Computed values

Compound & Space group & System & Theory & Maximum first-shell Nb–neighbour separation r_max [Å] & Strain perpendicular to the (100) plane [%] \\
\hline
CuNbO3 & P21/c & -0.8% biaxial strain in the (100) plane & r2SCAN meta-GGA & 2.161 & 1.065 \\